Simulation summary

formula, symmetry, case, theory, remark, result
cubic In2O3, -, "Ga diffusing interstitially, path: the lowest for long-range travel, charge +3", r²SCAN, a rival form or path lies close; it may have changed its form; not checked against measurements, "activation energy for migration in the most favorable orientation, (001) biaxial strain of -2% 0.771 eV; activation energy for migration in the most favorable orientation, (001) biaxial strain of +2% 0.872 eV"
cubic GaP, -, "H diffusing interstitially, path: the lowest for long-range travel, charge +1", r²SCAN, it may have changed its form; not checked against measurements, "activation energy for migration in the most favorable orientation, (001) biaxial strain of -2% 0.642 eV"
diamond cubic Si, Fd-3m, "Co migration by the interstitial mechanism, path: the lowest for long-range travel, charge 0", r²SCAN, a rival form or path lies close; a doubtful electronic state; it may have changed its form; this method missed its lab check, "activation energy for migration in the most favorable orientation, (001) biaxial strain of -2% 0.316 eV"